Calculated properties

| compound | system | theory | remark | isotropic hyperfine parameter a for zirconium-91 [MHz] |
|---|---|---|---|---|
| baddeleyite (ZrO₂) | hydrogen at an interstitial site adjacent to an oxygen vacancy, charge -2, spin 1/2, on the O site with 4 Zr at a mean 2.21 Å, about C1 symmetry, nucleus: Zr with 1 H at 2.07 Å and 6 O at 2.07 to 2.31 Å, 3.27 Å from the atom with the most spin | r2SCAN on HSE06 geometries | hardly checked against measurements for such a metal; much of the isotropic part may be the PAW potential's error; the isotropic part is numerically unsure by about 3 MHz; the orbital term is left out, and may be large; the isotropic part lacks core polarization; in a test radical the isotropic part was over 25% off the all-electron value | 1.18 |